Computed values

When scheelite SrWO4 in I41/a (at 10 GPa) is calculated with rVV10 (remark: doubtful), the CBM effective mass is 3.98 m_e.
When ordered Al₀.₅In₁.₅O₃ in R3 is calculated with SevenNet-0 (machine-learned potential), the lowest optical-branch frequency at the BZ center (negative for an imaginary mode) is 123.3 1/cm.
When marcasite-type FeSe₂ in Pnnm is calculated with GGA-PBE, the calculated min. direct gap is 0.862 eV.
When ordered In₀.₆Al₀.₄As₀.₄Sb₀.₆ in R3m is calculated with PET-OMAD-S (machine-learned potential), the lowest optical-branch frequency at the BZ center (negative for an imaginary mode) is 27.73 1/cm.
When GaP in R3̄m (-0.8% biaxial strain in the (10-10) plane) is calculated with HSE06@PBE, the calculated band gap Eg is 1.5 eV. As measured, unstrained GaP (cubic, F-43m) has a band gap of 2.26 eV (300 K).
We ran MS2 on PbZrO₃ in I4/m (on the lattice of PbTiO3) and found that its calculated min. direct gap is 1.962 eV.
We ran GGA-PBE on GeSi₁₃ in R3m (-1% biaxial strain in the (0001) plane) and found that its harmonic average of the effective mass of holes over crystal directions is 0.225 m_e, its E_strained − E_unstrained is 2.692 meV atom⁻¹ and its average in-plane normal stress (+ tensile, − compressive) is -2.126 GPa.
We ran HSEsol on Sr₂GaMnO₅F in Pmmm (remark: not the ground state) and found that its maximum site-projected spin moment is 2.521 μB.
When MnCoP₂O₇ in C2 is calculated with r²SCAN, the maximum site-projected spin moment is 4.590 μB.
When FeCo₂NiB₄ in Pm (+2% biaxial strain in the (010) plane, other dimensions held) is calculated with LDA, the mean distance to the closest neighbouring atom is 1.952 angstrom, the shortest bond length from Co to its first coordination sphere is 2.046 angstrom and the longest Co–neighbour distance in the first coordination sphere is 2.150 angstrom.
When Eu₂Sc₂CAs₂ in P6̄m2 is calculated with SevenNet-l3i5 (machine-learned potential), the Hill-averaged shear modulus GH is 21.06 GPa, the VRH Young's modulus is 57.13 GPa, the C11 is 84.75 GPa, the C12 is 62.32 GPa, the C13 is 42.61 GPa and the C33 is 136.0 GPa.
When Sb in P4/mmm is calculated with PET-MAD-S 1.6 (machine-learned potential), the structural energy difference relative to the I41/amd form is -112.8 meV atom⁻¹.
We ran PET-MAD-S 1.6 (machine-learned potential) on B20 CoSi in P2₁3 and found that its average volume per atom is 10 Å³ per atom.
We ran optB88-vdW on CdSnSi₂O₆ in C2/c and found that its harmonic average of the effective mass of holes over crystal directions is 1.323 m_e.
When ordered In₀.₅Ga₀.₅S in P6₃mc (on the lattice of InGaSe2) is calculated with r2SCAN+rVV10 (remark: without LO-TO splitting), the maximum zone-center phonon frequency (no LO-TO splitting) is 298 1/cm.
When rock-salt HfC in Fm-3m is calculated with GGA-PBE, the average volume per atom is 13 Å³ per atom.